When TaNb2P3 (Cmmm) is calculated with MACE-MPA-0 (machine-learned potential), the volume is 16 Å³/atom.
We ran PBE on WMo (Cmmm) (-1.5% biaxial strain in the (010) plane) (remark: without LO-TO splitting) and found that its top optical phonon is 254 cm-1.
We ran PBE on Fe₄Co (Fmmm, orthorhombic) (+2% axial strain in the [010] direction) and found that its computed band gap is 0.0 eV.
We ran r2SCAN on BeHg₂S₂Se (P3m1, trigonal) and found that its volume is 23 Å³/atom.
When ordered Hf₀.₂Zr₀.₈N (Immm, orthorhombic) (at a pressure of 4 GPa) is calculated with PBE, the lattice constant a is 3.225 Å, the lattice constant b is 4.564 Å, the lattice constant c is 16.17 Å, the density is 8.560 g/cm³, the mean distance to the nearest neighbour is 2.272 Å and the mean distance from the Zr site to its 6 nearest neighbours is 2.289 Å.
We ran MACE-MPA-0+D3(BJ) (machine-learned potential) on Hf₃Si₃N₈ (C2, monoclinic) (remark: without LO-TO splitting) and found that its top optical phonon is 878 cm-1.
When AlBNSb (Pmm2, orthorhombic) (at a pressure of 1.5 GPa) is calculated with LDA, the density of states within about 0.2 eV of the Fermi level is 0.238 states/eV per atom.
When 2H-ZnS (-1% (0001) biaxial strain) is calculated with PBE, the lowest optical phonon at the zone centre (negative if imaginary) is 68.70 cm⁻¹ and the mean electronic relative permittivity is 5.846. Measurements on unstrained ZnS (phase not stated) find an electronic permittivity of 5.1 (from n squared).